Formula; Case; Theory; Remark; Energy relative to bulk rutile (P42/mnm) [meV per cation]; Excess energy of the underlying bulk polymorph over bulk rutile (P42/mnm) [meV per cation]
isolated slab of 6 cation layers cleaved from bulk brookite TiO2 parallel to (100); indices referred to a 9.2 × 5.4 × 5.1 Å cell, in-plane lattice parameters optimized, as-cut areas used, clean surfaces; PBEsol on r2SCAN+rVV10 geometries; "not checked against measurements; these methods wrongly put other TiO2 phases below rutile"; 233.1; -41.9